r²SCAN+rVV10 run on HfCl4 adsorbed on bare zinc-blende ZnS(110), coverage 0.82 per nm², intact finished: shortest bond length between an Hf atom of the adsorbate and an Zn atom of the surface = 3.06 Å, shortest bond length between an Hf atom of the adsorbate and an S atom of the surface = 2.83 Å, shortest bond length between an Cl atom of the adsorbate and an Zn atom of the surface = 2.38 Å, largest Hf-Cl bond length change, adsorbed minus free molecule = 0.193 Å